DFT results

At the r²SCAN level, orthorhombic Ga$_{3}$Rh$_{6}$Zr$_{2}$Hf (space group Immm, #71) (at 5 GPa) (remark: without LO-TO splitting) shows a highest optical phonon frequency at Γ of 235 cm^-1.

According to HISS+SOC, tetragonal VGe$_{2}$ (space group I4/mmm, #139) (remark: without LO-TO splitting) has a highest optical phonon frequency at Γ of 266 cm^-1.

At the HSE06 level, tetragonal Ga$_{2}$BaGe$_{2}$ (space group I4/mmm, #139) (remark: without LO-TO splitting) shows a highest optical phonon frequency at Γ of 192 cm^-1.

At the HSE06 level, rhombohedral Cd$_{3}$BeS$_{2}$Se$_{2}$ (space group R3m, #160) (remark: without LO-TO splitting) shows a highest optical phonon frequency at Γ of 600 cm^-1.

At the r²SCAN level, orthorhombic GeSiC (space group Imm2, #44) (-1.5% uniaxial strain along [100]) (remark: without LO-TO splitting) shows a highest optical phonon frequency at Γ of 696 cm^-1.

At the SevenNet-0+D3(BJ) (machine-learned potential) level, tetragonal ZrSc$_{2}$ZnN$_{4}$ (space group I$\bar{4}$, #82) (remark: without LO-TO splitting) shows a highest optical phonon frequency at Γ of 676 cm^-1.

According to PET-OMat-S (machine-learned potential), hexagonal BiInNi (space group P6$_{3}$mc, #186) (remark: without LO-TO splitting) has a highest optical phonon frequency at Γ of 178 cm^-1.

At the r²SCAN level, tetragonal GaNaSe$_{2}$ (space group I$\bar{4}$2d, #122) (remark: without LO-TO splitting) shows a highest optical phonon frequency at Γ of 255 cm^-1.

At the PET-MAD-S 1.6+D3(BJ) (machine-learned potential) level, trigonal HgCd$_{2}$MgS$_{4}$ (space group P3m1, #156) (remark: without LO-TO splitting) shows a highest optical phonon frequency at Γ of 364 cm^-1.

At the r²SCAN level, cubic CdMg$_{3}$S$_{4}$ (space group P$\bar{4}$3m, #215) (-1.5% uniaxial strain along [001]) (remark: without LO-TO splitting) shows a highest optical phonon frequency at Γ of 346 cm^-1.

According to HSE06, orthorhombic PtNb$_{5}$ (space group Cmmm, #65) (remark: without LO-TO splitting) has a highest optical phonon frequency at Γ of 245 cm^-1.

At the PBEsol level, cubic GaLiCs$_{2}$Cl$_{6}$ (space group Fm$\bar{3}$m, #225) (at 1 GPa) (remark: without LO-TO splitting) shows a highest optical phonon frequency at Γ of 287 cm^-1.

According to r2SCAN+D3(BJ), trigonal SnTaSSe$_{3}$ (space group P3m1, #156) (remark: without LO-TO splitting) has a highest optical phonon frequency at Γ of 340 cm^-1.

At the PBEsol level, monoclinic HgAg$_{2}$GeSSe$_{3}$ (space group Cm, #8) (+1% biaxial strain in the (001) plane, other dimensions held) (remark: without LO-TO splitting) shows a highest optical phonon frequency at Γ of 329 cm^-1.

At the Hartree-Fock level, CsNO2 (space group Imm2) (remark: without LO-TO splitting) shows a highest optical phonon frequency at Γ of 1586 cm^-1.

At the PET-OMat-S (machine-learned potential) level, rhombohedral RbSbTe$_{2}$ (space group R$\bar{3}$m, #166) (remark: without LO-TO splitting) shows a highest optical phonon frequency at Γ of 146 cm^-1.

At the HSE06 level, rhombohedral NiPtIrSi$_{3}$ (space group R3m, #160) (remark: without LO-TO splitting) shows a highest optical phonon frequency at Γ of 438 cm^-1.

According to PBEsol, tetragonal CuNiZrSi$_{2}$ (space group I$\bar{4}$m2, #119) (-1.2% uniaxial strain along [100]) (remark: without LO-TO splitting) has a highest optical phonon frequency at Γ of 514 cm^-1.

At the PET-OMat-S (machine-learned potential) level, orthorhombic CuPdRhHf (space group Pmmm, #47) (remark: without LO-TO splitting) shows a highest optical phonon frequency at Γ of 207 cm^-1.

At the HSE06 level, tetragonal AgFr$_{2}$Cl$_{5}$ (space group P4/mmm, #123) (remark: doubtful: it relaxed to a cell whose proportions differ from the given one's by over 8%; without LO-TO splitting) shows a highest optical phonon frequency at Γ of 330 cm^-1.

According to PBEsol, trigonal ZnBa$_{2}$F$_{6}$ (space group P$\bar{3}$m1, #164) (-0.75% uniaxial strain along [0001]) (remark: without LO-TO splitting) has a highest optical phonon frequency at Γ of 446 cm^-1.

At the PBEsol level, tetragonal SnZnMn (space group P4/nmm, #129) (remark: not the ground state; without LO-TO splitting) shows a highest optical phonon frequency at Γ of 247 cm^-1.

According to PET-OMat-S (machine-learned potential), tetragonal Ru$_{2}$YP$_{2}$ (space group I4/mmm, #139) (remark: without LO-TO splitting) has a highest optical phonon frequency at Γ of 409 cm^-1.

According to HSE06, MgAg2SnSe4 (space group I-42m) (remark: without LO-TO splitting) has a highest optical phonon frequency at Γ of 278 cm^-1.

According to r²SCAN, orthorhombic GaPd (space group Pnma, #62) (on the lattice of PdSn) (remark: without LO-TO splitting) has a highest optical phonon frequency at Γ of 135 cm^-1.

According to Stillinger-Weber (force field), rhombohedral HgCd$_{3}$Se$_{4}$ (space group R3m, #160) (remark: without LO-TO splitting) has a highest optical phonon frequency at Γ of 257 cm^-1.

According to HSE06, MoN (space group P63/mmc) (+0.5% uniaxial strain along [0001]) (remark: without LO-TO splitting) has a highest optical phonon frequency at Γ of 638 cm^-1.

According to r²SCAN, orthorhombic MoTi (space group Imma, #74) (remark: without LO-TO splitting) has a highest optical phonon frequency at Γ of 269 cm^-1.

According to PET-OMat-S (machine-learned potential), Ga7N2P2As3 (space group R3m) (+1.5% biaxial strain in the (0001) plane, other dimensions held) (remark: without LO-TO splitting) has a highest optical phonon frequency at Γ of 553 cm^-1.

According to HSE06, orthorhombic MgHgCd$_{2}$Se$_{4}$ (space group Pmm2, #25) (on the lattice of Cd2HgMgS4) (remark: without LO-TO splitting) has a highest optical phonon frequency at Γ of 353 cm^-1.

At the r²SCAN level, MgTiCuZn (space group F-43m) (at 15 GPa) (remark: without LO-TO splitting) shows a highest optical phonon frequency at Γ of 346 cm^-1.

At the PBEsol level, GeSi11 (space group Pmm2) (remark: without LO-TO splitting) shows a highest optical phonon frequency at Γ of 504 cm^-1.